r2SCAN+rVV10 + transition-state theory with a kT/h prefactor run on Si DB with three O nearest neighbours near the Si(001)/SiO2 interface (model #3), 3.6 Å into the amorphous SiO2 from interface 2, total charge 0, reaction: Si-H + NH3 → Si-NH2 + H2 (remark: one path at one site in one model; the reactants have a lower arrangement; not checked against measurements) finished: log10 of the ZPE-corrected forward rate constant in s⁻¹ at 125 °C = -2.4, log10 of the ZPE-corrected forward rate constant in s⁻¹ at 400 °C = 4.1
HISS + transition-state theory with a kT/h prefactor run on a Si dangling bond (backed by two C and one N) near the interface of nitrided SiO2 on 4H-SiC(11-20), 0.6 Å into the 4H-SiC from interface 1, total charge 0, reaction: Si• + H2O → Si-OH + H (remark: one path at one site in one model; the bonds that change differ from those named; the reactants have a lower arrangement; not checked against measurements) finished: log10 of the ZPE-corrected forward rate constant in s⁻¹ at 125 °C = 3.9, log10 of the ZPE-corrected forward rate constant in s⁻¹ at 400 °C = 7.8